Computed values

HSE06+D3(BJ) gives Lu2CCl2 (C2/m) a calculated band gap of 1.72 eV.

SOGGA gives a (010) slab of La3Pd2Sn4 (C2/m) (9.4 Å film) a calculated band gap of 0.00 eV.

r2SCAN meta-GGA predicts that Ba4SrAu5 (P4/mmm) has a calculated band gap of 0.00 eV.

vdW-DF3-opt1 gives a (010) film of W4B3 (about 8 Å thick) a calculated band gap of 0.00 eV.

WC gives a (001) slab of Ta2W3Si10 (C2/m) (10.2 Å film) a calculated band gap of 0.00 eV.

HSE12s gives a (100) slab of YB2C (Pbam) (10.0 Å film) a calculated band gap of 0.00 eV.

HISS predicts that WIr (Cmmm) has a calculated band gap of 0.00 eV.

HSE06 hybrid DFT gives CaMg4Au2 (P42/mnm) a calculated band gap of 0.00 eV.

HSE06 hybrid DFT predicts that MoPd5Ag2 (I4/mmm) has a calculated band gap of 0.00 eV.

HISS predicts that MoCu (P4/mmm) has a calculated band gap of 0.00 eV.

DFT-LDA predicts that a thin film exposing the (100) face of LaBi3 (about 9 Å thick ({110} on the underlying tetragonal axes), with Pb for the outermost Bi) has a calculated band gap of 0.00 eV.

DFT (PBEsol) gives the (010) surface of Hf2ZrCN2 (Immm) (11.4 Å film) a calculated band gap of 0.00 eV.

r2SCAN meta-GGA gives La2PtPdP2 (Amm2) a calculated band gap of 0.00 eV.

HISS predicts that the (100) surface of BaAgSi (Immm) (8.9 Å film) has a calculated band gap of 0.00 eV.

HSE06 hybrid DFT gives MnCo3B2 (Fmm2) a calculated band gap of 0.00 eV.

r2SCAN+rVV10 gives a (0001) slab of Ta2MoCo9 (P-3m1) (6.2 Å film) a calculated band gap of 0.00 eV.

DFT (PBEsol) predicts that a (100) slab of CsTl2NbTe4 (I-42m) (12.3 Å film) has a calculated band gap of 1.11 eV.

HSE06 hybrid DFT predicts that LaFeSi (P4/nmm) has a calculated band gap of 0.00 eV.

HSE12 predicts that BiSb5Se9 (Cm) has a calculated band gap of 0.67 eV.

HSE12s gives a (11-20) slab of CaAuAs (P-6m2) (19.5 Å film) a calculated band gap of 0.00 eV.

r2SCAN meta-GGA gives La6Ru2Zn (C2/m) a calculated band gap of 0.00 eV.

HSE06 hybrid DFT predicts that BeIn2GeN4 (I-42m) has a calculated band gap of 1.95 eV.

PBEsol+DMFT predicts that V3Se2S2 (Cm) has a calculated band gap of 0.00 eV.

PBEsol+SOC predicts that Rh6NiAl5 (Cmmm) has a calculated band gap of 0.00 eV.

vdW-DF-C09 predicts that CaZr4Zn5 (P4/mmm) has a calculated band gap of 0.00 eV.

SG4 gives MgPd5Al2 (Fmmm) a calculated band gap of 0.00 eV.

HSE06 hybrid DFT gives the (110) surface of BaVS3 (C2221) (22.9 Å film) a calculated band gap of 1.36 eV.

DFT (PBEsol) gives CoAg3Ti3Al (C222) a calculated band gap of 0.00 eV.

HSE06 hybrid DFT predicts that a (11-20) slab of BeZnS2 (Cm) (3.6 Å film) has a calculated band gap of 4.89 eV.

HSE06 hybrid DFT gives WRuB4 (P-6m2) a calculated band gap of 0.00 eV.

evGW0@r2SCAN gives PtSnMoS6 (C2) a calculated band gap of 0.51 eV.

N12 gives a (010) slab of La3Ni2Si3 (Cmcm) (10.9 Å film) a calculated band gap of 0.00 eV.